We ran LAK on r2SCAN geometries on Bi-doped β-Ga2O3 (C2/m, 8.33% of Ga sites substituted, 3.2×10²¹ cm⁻³) (periodic array of neutral dopants, site beside 6 O, at the undoped r2SCAN lattice, no spin-orbit coupling) (remark: not checked against measurements) and found that its calculated mean energy of the in-gap impurity band above the valence band maximum is 1.35 eV, its calculated offset from the valence band maximum to the bottom of the in-gap dopant band is 0.92 eV, its calculated E_max(in-gap impurity band) − Ev is 1.50 eV, its degree of filling of the impurity band in the forbidden gap is 100 %, its Bi site-projected character of the impurity band (IB) within the bandgap is 27 % and its total projected weight of the in-gap impurity states on Bi's neighbors is 60 %.
When Pmc21 MgZnO2 doped with 2.6×10^21 cm^-3 Hf on Zn sites (12.5% substitution) (ordered alloy, periodic array of neutral dopants, at the undoped r2SCAN lattice, no spin-orbit coupling) is calculated with DFT (r2SCAN) (remark: not checked against measurements; the host is distorted throughout the cell), the calculated mean energy of the in-gap impurity band above the valence band maximum is 2.61 eV, the calculated offset from the valence band maximum to the bottom of the in-gap dopant band is 1.99 eV, the calculated E_max(in-gap impurity band) − Ev is 2.83 eV, the degree of filling of the impurity band in the forbidden gap is 100 %, the Hf site-projected character of the impurity band (IB) within the bandgap is 2 % and the total projected weight of the in-gap impurity states on Hf's neighbors is 2 %.